Compound & Space group & System & Method & Result & experiment \\
\hline
K3Au5In & Imma & (011) surface plane & DFT (r2SCAN) & work function 3.06 eV & - \\
As2Te2S & R-3m & - & hybrid DFT (HSE06) & calculated E_g^dir 0.95 eV; calculated E_g (with SOC) 0.70 eV & - \\
TiGe & Pnma & - & DFT-PBEsol & crystal density 6.41 g/cc; E_compound − E_competing phases 31 meV atom⁻¹; density of states at the Fermi level 0.23 per eV per atom & TiGe (orthorhombic, Pmm2): density 5.86 g/cm³ \\
lanthanum zirconium oxide pyrochlore & - & - & hybrid DFT (HSE06) & calculated E_g^dir 5.59 eV & - \\
Hf2Zr6N & P-3m1 & (02-21) surface plane & DFT (r2SCAN) & work function 3.80 eV & - \\
Pa2Mo & I4/mmm & - & DFT (r2SCAN) & mean atomic volume 21.2 Å^3/atom & - \\
Sc4TeS2 & Cmcm & (023) surface & DFT-PBEsol & surface energy σ 0.96 J m-2 & - \\
CaPb3Te4 & R-3m & - & r2SCAN+rVV10 & magnetic moment 0.00 μB per atom & - \\